Simulation summary

Crystal  System  Method  Remark  Result
SiOCH model surface of methylated a-SiO2 (2.8 Si-CH3/nm², 1.4 OH/nm²)  reaction O-H* + HfCpCl3 → O-HfCl3* + CpH (HfCpCl3 = trichloro(cyclopentadienyl)hafnium), 1.45 nm² cell, gas at 10 Pa  transition-state theory on optB88-vdW//r2SCAN+rVV10  r2SCAN+rVV10 missed its lab check on sticking probabilities; one patch of a glass that a learned potential made; the slab may have a lower form; with estimated vibrations  common logarithm of the forward reaction rate coefficient (per second, from the adsorbed state) at 250 °C 3.9
vacant O site in amorphous InGaZnO4 (3 K/ps quench)  mean over samples, Fermi level at the conduction band minimum, against ½O2  HSE06 (relaxed in HSE06)  a learned potential made the glass; not checked against measurements  E_form (q = +2, most stable site) 2.24 eV; E_form (q = 0, most stable site) 2.60 eV
amorphous HfO2 film on amorphous SiO2  Si atom (bonded to 3 O at 1.65 to 1.68 Å; 1.6 Å from the defect's centre; 3.3 Å into the amorphous SiO2 from the interface) at an O vacancy (charge -1; spin moment 1 μB; 3.1 Å into the amorphous SiO2 from the interface) in a stack  PBEsol ΔSCF on HSE06 geometries  atoms' shifts narrowly missed their lab check; one small model of the interface; the mean of any spin-split line; the frozen core made Si's shifts 12% too large in test molecules  Si 2p CLS vs. mean BE inside defect-free a-SiO2 -2.14 eV
tetragonal (P42/nmc) HfO2 co-doped with 12.5 at.% Sc and 12.5 at.% Ta (cation basis)  stress-free, one quasi-random Hf24Sc4Ta4O64 cell  DFT-HSE06  the same calculation in r2SCAN+rVV10 missed its lab check; the tetragonal cell is distorted, and is tetragonal only on average  tr(ε^S)/3 (static, relative) 34.4; smallest principal value of εr^S (static) 17.9; intermediate principal clamped static permittivity ε^S 38.6; largest principal low-frequency dielectric constant, clamped (fixed strain) 46.9
monoclinic (P21/c) Hf0.5Zr0.5O2 with Lu on 12.5% of the cation sites and Nb on 12.5% of the cation sites  stress-free, one quasi-random Hf12Zr12Lu4Nb4O64 cell  DFT-r2SCAN  not checked against measurements  ⟨ε∞⟩ 4.84
reaction TiCpCl3* → TiCl3* + (Cp)* on Si-terminated C54-TiSi2(111)  -  optB88-vdW//rev-vdW-DF2  this method puts whole depositions too far uphill; the surface itself rearranges  ΔE of reaction with adsorbates at infinite separation 0.07 eV
bare Ru(0001) surface  reaction HfCl4 → HfCl3* + Cl* at a full inhibitor layer of butanethiol (bound by BuSH → C4H9S* + ½ H2; 5.7 per nm²), 1.57 nm² cell  r2SCAN+rVV10  not checked against measurements; the inhibitors move aside, over an unknown barrier; the top may be a constrained point on the way into the layer  transition-state energy relative to the separated reactants 1.57 eV; shift of the transition-state energy by the inhibitor, inhibited less uninhibited surface, each at its best site 4.39 eV
Si(110) terminated with 1 ML H (one per top Si atom) and carrying an extra 1.6 H/nm²  1.25 nm² cell  HSE06//r2SCAN+rVV10  a rebuilt layer, which a real surface needn't reach; r2SCAN+rVV10 missed its lab check on level shifts  valence-band maximum (VBM) of the upper half-slab on the absolute vacuum scale -5.13 eV; LUMO energy of the top half of the slab with respect to the vacuum level -3.45 eV